Calculated properties

bare Mo(110), NH3 adsorbed, 1.12 nm² cell | r2SCAN+rVV10 | molecular E_ads, negative for exothermic adsorption: -1.22 eV
a-SiO2 slab with 4.1 surface OH per nm², Mo(C6H6)2 adsorbed, 1.45 nm² surface unit cell | HSE06-D3(BJ)//r2SCAN+rVV10 (remark: not checked against measurements; a structure isn't fully relaxed; one patch of a glass that a learned potential made; the slab has a lower form) | molecular E_ads, negative for exothermic adsorption: -1.13 eV
amorphous WO3 with 4.1 × 10¹⁴ OH/cm² (model of W native oxide), trimethoxy(propyl)silane adsorbed, 1.46 nm² surface unit cell | optB88-vdW//r2SCAN+rVV10 (remark: not checked against measurements; one patch of a glass that a learned potential made) | molecular E_ads, negative for exothermic adsorption: -1.41 eV
a-Al2O3 slab with 7.2 surface OH per nm², tetrakis(dimethylamido)hafnium adsorbed on a full inhibitor layer of aniline (bound by aniline + OH* → C6H6N* + H2O; 4.5 per nm²), 1.11 nm² surface unit cell | r2SCAN+rVV10 (remark: not checked against measurements; one patch of a glass that a learned potential made; the slab has a lower form) | molecular E_ads, negative for exothermic adsorption: -0.72 eV